Calculated properties

Task: estimate the DFT (r2SCAN) result for Y3Si5 in P-62m.
Answer: net magnetic moment μ 0.00 μB per atom

Task: estimate the DFT (r2SCAN) result for NiCuSi in Pnma.
Answer: net magnetic moment μ 0.00 μB per atom

Task: estimate the DFT (r2SCAN) result for Rb2Pd2Pt in R-3m.
Answer: net magnetic moment μ 0.00 μB per atom

Q: What does r2SCAN+rVV10 give for chromium(III) oxychloride (CrOCl) in Pmmn (remark: the magnetic order is undecided)?
A: The net magnetic moment μ is 1.00 μB per atom.

Task: estimate the DFT (r2SCAN) result for cubic SrVO3 in Pm-3m.
Answer: net magnetic moment μ 0.20 μB per atom

Q: What does hybrid DFT (HSE06) give for YAgO2 in R-3m?
A: The net magnetic moment μ is 0.00 μB per atom.

Q: What does DFT (PBE) give for Ba3Cu2Au2 in Immm?
A: The net magnetic moment μ is 0.00 μB per atom.

Task: estimate the r2SCAN+rVV10 result for Ta7Mo2Pb in P4/nmm.
Answer: net magnetic moment μ 0.00 μB per atom

Task: estimate the vdW-DF-cx result for TlAc2I2 in P-3m1.
Answer: net magnetic moment μ 0.00 μB per atom

Q: What does DFT (r2SCAN) give for K2CdSiO4 in P2_1?
A: The net magnetic moment μ is 0.00 μB per atom.

Q: What does DFT (r2SCAN) give for Sn2TeO7 in C2221?
A: The net magnetic moment μ is 0.00 μB per atom.

Task: estimate the DFT (r2SCAN) result for Co2Ni3Al4 in Cmmm.
Answer: net magnetic moment μ 0.38 μB per atom

Task: estimate the HSE06+D3 result for Nb6Mo3O18(SeO3)4(SeO4)2 in C2.
Answer: net magnetic moment μ 0.00 μB per atom

Task: estimate the DFT (r2SCAN) result for Nd4O4Se3 in Amm2 (remark: 4f moments left out).
Answer: net magnetic moment μ 0.00 μB per atom

Task: estimate the DFT (r2SCAN) result for EuRh2As2 in I4/mmm.
Answer: net magnetic moment μ 0.00 μB per atom

Q: What does DFT (r2SCAN) give for AuZr6N4 in I4/mmm?
A: The net magnetic moment μ is 0.00 μB per atom.